Calculated properties

DFT-PBE predicts that OsV2P2 (Pnnm, no. 58) has a highest spin magnetic moment among all atomic sites of 0.000 μB.
DFT-PBE predicts that Ni2EuGe2 (I4/mmm, no. 139) has a highest spin magnetic moment among all atomic sites of 6.451 μB.